Computed values

r²SCAN+D3(BJ) predicts that Li at the Sn position in tetragonal Cd3SnSe4 (I-42m) (1 in every 4 substituted) has a ΔE_sub of -2.4 eV.

MACE-MPA-0 (machine-learned potential) gives Cu substituting for Pd (site 2 of 4) in LaY2Pd9 (P4/mmm) (1 in 18) a ΔE_sub of 0.7 eV.

r²SCAN+rVV10 gives Zn at the Al position (site 3 of 3) in orthorhombic Ca2Ag4Al5 (Fmmm) (1 in every 15 substituted) a ΔE_sub of 0.0 eV.

PBEsol predicts that Na at the Ca position in orthorhombic Ca2Zn3InGa4 (C222) (1 in every 6 substituted) has a ΔE_sub of 1.5 eV.

HSE06 gives Mn at the Mo position in Chevrel-phase Mo3S4 (1 in every 12 substituted) (remark: doubtful: it includes the strain energy of another functional's geometry) a ΔE_sub of 2.0 eV.

PBEsol gives Nb at the W position in tetragonal VWCr2 (P4/mmm) (1 in every 8 substituted) a ΔE_sub of 0.3 eV.

r2SCAN gives Sn at the Ge position (site 2 of 2) in orthorhombic Mo12PtGe3 (Pmmm) (1 in every 6 substituted) a ΔE_sub of 1.0 eV.

BEEF-vdW gives Si at the In position (6-fold site) in hexagonal Ni3AgIn2 (P-6m2) (1 in every 12 substituted) (remark: doubtful: it includes the strain energy of another functional's geometry) a ΔE_sub of -0.2 eV.

r2SCAN predicts that Au at the Pd position (12-fold site) in monoclinic LaPd8Cu4 (C2/m) (1 in every 16 substituted) has a ΔE_sub of -0.2 eV.

optPBE-vdW gives Ga at the Ge position in tetragonal AgCuHgGeTe4 (I-4) (1 in every 4 substituted) a ΔE_sub of -0.6 eV.

OFR2 gives Au at the Pd position in orthorhombic TaPd2 (Immm) (1 in every 18 substituted) (remark: doubtful: it includes the strain energy of another functional's geometry) a ΔE_sub of 0.3 eV.

r2SCAN predicts that Au at the Cu position in cubic NbCo2Cu (Fm-3m) (1 in every 8 substituted) has a ΔE_sub of 0.4 eV.